{"formula": "single H2S molecule on freestanding graphene with a pore formed by removing one six-carbon ring and substituting O for the 6 edge atoms", "xc": "rev-vdW-DF2 on r2SCAN+rVV10 geometries", "remark": "r2SCAN+rVV10 missed its lab check on the few such cases measured", "adsorption energy at the physisorption minimum (negative for binding) [eV]": -0.246}
{"formula": "clean Ge(001)-(2×1) surface", "case": "reaction GaCH3(g) → GaCH3* (adsorption of a growth species), in-plane supercell area 2.56 nm²", "xc": "rev-vdW-DF2//r2SCAN+rVV10", "remark": "not checked against measurements", "adsorption energy (negative values indicate binding) [eV]": -1.79}
{"formula": "AlMe3 adsorbed on InP(100)-(2×2), ending in P dimers with one H each", "case": "molecular adsorption, coverage 0.72 nm⁻²", "xc": "RPBE-D3//r2SCAN+rVV10", "remark": "not checked against measurements; at best metastable, as a reacted form is lower in r2SCAN+rVV10", "adsorption energy with respect to half a free trimethylaluminium dimer [eV]": -0.60}
{"formula": "P/Ir(111)", "case": "1.7 P/nm², most stable site", "xc": "RPBE on rescaled rev-vdW-DF2 geometries", "remark": "the same calculation in rev-vdW-DF2 missed its lab check on pure metals", "P chemisorption energy (gas ref. PH3 − 3/2 H2, exothermic negative) [eV]": -1.93}